DFT results

[r2SCAN-L] In₂AlN₃ in I-4m2, biaxially strained by -0.75% in the (001) plane: calculated minimum direct energy gap = 0.621 eV
[r2SCAN+D3(BJ)] In₆N₅As in P31m: average volume per atom = 17 Å³/atom